Calculated properties

| crystal | space group | method | remark | result |
|---|---|---|---|---|
| chalcopyrite MgGeAs$_2$ | - | r²SCAN | signs depend on the cell's orientation | d$_{14}$ 1.4 pC/N; d$_{36}$ 1.8 pC/N |
| Zn$_7$P$_{10}$ | #43 | r²SCAN | signs depend on the cell's orientation | d$_{15}$ -1.6 pC/N; d$_{24}$ -2.7 pC/N; d$_{31}$ 3.6 pC/N; d$_{32}$ 0.2 pC/N; d$_{33}$ -7.2 pC/N |
| Al$_2$CaO$_4$ | #4 | r²SCAN | signs depend on the cell's orientation | d$_{14}$ -0.9 pC/N; d$_{16}$ -4.0 pC/N; d$_{21}$ 2.3 pC/N; d$_{22}$ -7.1 pC/N; d$_{23}$ -0.9 pC/N; d$_{25}$ 0.6 pC/N |
| MgGa2SnO6 | R3 | r²SCAN | signs depend on the cell's orientation | d$_{11}$ -1.0 pC/N; d$_{14}$ 1.4 pC/N; d$_{15}$ 8.3 pC/N; d$_{22}$ 1.9 pC/N; d$_{31}$ 0.5 pC/N; d$_{33}$ 2.8 pC/N |
| wurtz-stannite AgCd2GaSe4 | Pmn21 | r2SCAN+rVV10 and r2SCAN | signs depend on the cell's orientation | d$_{15}$ 10.7 pC/N; d$_{24}$ 10.9 pC/N; d$_{31}$ 3.2 pC/N; d$_{32}$ 4.2 pC/N; d$_{33}$ -6.4 pC/N |
| CsClO$_3$ | #160 | r²SCAN | signs depend on the cell's orientation | d$_{15}$ -10.3 pC/N; d$_{22}$ 2.3 pC/N; d$_{31}$ -0.4 pC/N; d$_{33}$ -4.3 pC/N |
| half-Heusler IrZrAs | - | r²SCAN | signs depend on the cell's orientation | d$_{14}$ 3.7 pC/N |
| ScGeTaO$_6$ | #102 | r²SCAN | signs depend on the cell's orientation | d$_{15}$ 6.5 pC/N; d$_{31}$ 1.5 pC/N; d$_{33}$ -0.4 pC/N |
| BiRb$_3$O$_3$ | #198 | r²SCAN | signs depend on the cell's orientation | d$_{14}$ 9.6 pC/N |
| Nb$_2$Ba$_4$TeO$_{12}$ | #160 | r²SCAN | signs depend on the cell's orientation | d$_{15}$ -33.6 pC/N; d$_{22}$ -11.4 pC/N; d$_{31}$ -0.9 pC/N; d$_{33}$ -4.1 pC/N |
| ordered ZnSe$_{0.8}$S$_{0.2}$ | #160 | r²SCAN | signs depend on the cell's orientation | d$_{15}$ 0.3 pC/N; d$_{22}$ 0.1 pC/N; d$_{31}$ 0.1 pC/N; d$_{33}$ -0.4 pC/N |
| ordered Cd$_{0.5}$Zn$_{0.5}$Te$_{0.75}$Se$_{0.25}$ | #5 | r2SCAN+rVV10 and r2SCAN | signs depend on the cell's orientation | d$_{14}$ 0.6 pC/N; d$_{16}$ -2.1 pC/N; d$_{21}$ -1.1 pC/N; d$_{22}$ -0.3 pC/N; d$_{23}$ 1.1 pC/N; d$_{25}$ 1.2 pC/N |
| SrBiO2(NO3) | Cm | r²SCAN | signs depend on the cell's orientation | d$_{11}$ -1.1 pC/N; d$_{12}$ 0.1 pC/N; d$_{13}$ 1.5 pC/N; d$_{15}$ -2.5 pC/N; d$_{24}$ 1.5 pC/N; d$_{26}$ -2.3 pC/N |
| ZnCu$_2$GeTe$_2$S$_2$ | #5 | r²SCAN | signs depend on the cell's orientation | d$_{14}$ -1.9 pC/N; d$_{16}$ 1.5 pC/N; d$_{21}$ 0.2 pC/N; d$_{22}$ 0.1 pC/N; d$_{23}$ 0.1 pC/N; d$_{25}$ -3.6 pC/N |
| In3MoO7 | P21 | r2SCAN+U and HSE06 | signs depend on the cell's orientation | d$_{14}$ -0.5 pC/N; d$_{16}$ 8.1 pC/N; d$_{21}$ -11.4 pC/N; d$_{22}$ 13.0 pC/N; d$_{23}$ 9.6 pC/N; d$_{25}$ -3.7 pC/N |
| langasite NbFe$_3$Ba$_3$Si$_2$O$_{14}$ | - | r2SCAN+U and HSE06 | signs depend on the cell's orientation | d$_{11}$ -7.2 pC/N; d$_{14}$ 2.7 pC/N |